HSE06 run on MgZn₇Se₈ (F4̄3m, #216), Zn-site B, ordered alloy, 24g site, 4 Se neighbours at a mean 2.46 Å finished: distance from the B atom to its nearest neighbour, Se (charge +1) = 2.11 Å, displacement of the B atom from the lattice site (charge +1) = 0.01 Å
DD-RSH-CAM run on MgZnSe₂ (P4̄m2, #115), interstitial B, alloy with ordered site occupancies finished: distance from the B atom to its nearest neighbour, Se (charge +3) = 2.10 Å, distance from the B atom to its nearest neighbour, Zn (charge +1) = 1.96 Å, distance from the B atom to its nearest neighbour, Se (charge 0) = 1.87 Å, distance from the B atom to its nearest neighbour, Se (charge -1) = 1.95 Å